Computed values

With r2SCAN, we obtain for cubic Zr₂Ba₂Si₃O₁₂ (space group P2₁3) a magnetic moment per atom of 0.00 Bohr magnetons per atom.
Calculations on tetragonal ordered Ba₀.₅Ca₀.₅O (space group I4₁/amd) with HSE06 yield a calculated energy gap of 3.89 eV.